Simulation summary

According to DFT-r2SCAN, scheelite-type CaMoO4 in I41/a (remark: doubtful: it includes the strain energy of another functional's geometry) has a ΔH_f of -2.8 eV atom⁻¹. In experiments on it, the formation enthalpy is -372.3 kcal/mol (298 K).
According to DFT-r2SCAN, Mg4BiSbN6 in Cm (remark: doubtful: two programs disagree under PBEsol) has a ΔH_f of -0.4 eV atom⁻¹.